Simulation summary

| crystal | space group | functional | remark | ΔHf [eV atom⁻¹] |
|---|---|---|---|---|
| CsHgBiF₆ | P3 | SevenNet-l3i5 (machine-learned potential) | - | -2.19 |
| TaCuAl | P4/nmm | rMS-RPBEl | doubtful: it includes the strain energy of another functional's geometry | -0.07 |
| CrAs₂ | P6₃/mmc | MS2 | - | 0.05 |
| HfTi2S3Se3 | P3m1 | r2SCAN+D3(BJ) | - | -1.52 |
| ordered RbAuSe₀.₂₅S₀.₇₅ | Imm2 | r2SCAN meta-GGA | - | -0.89 |
| K₂ZnSe₂ | Ibam | r2SCAN+D3(BJ) | - | -1.24 |
| KSnBr₃ | R3c | PBEsol+SOC | doubtful: it includes the strain energy of another functional's geometry | -1.30 |
| CsNiH | Cmcm | DFT-LDA | doubtful: it includes the strain energy of another functional's geometry | 0.01 |